Calculations on HfTa$_2$NbC$_4$ (hafnium tantalum niobium carbide) in P2/m with PET-OMAD-S (machine-learned potential) yield a volume per atom of 11.2 A^3/atom.
With PBEsol, we obtain for ordered Ta$_{0.5}$Nb$_{0.5}$C in C2/m (R-3m-ordered) a volume per atom of 11.0 A^3/atom.
With PET-OMat-S (machine-learned potential), we obtain for Bi$_2$RuAlO$_6$ (bismuth ruthenium aluminum oxide) in P4/mmm a volume per atom of 11.7 A^3/atom.
Calculations on ordered Na$_{0.25}$Rb$_{0.75}$H in Pmmm (ε_[010] = +0.5%, uniaxial) with PBE yield a volume per atom of 24.2 A^3/atom.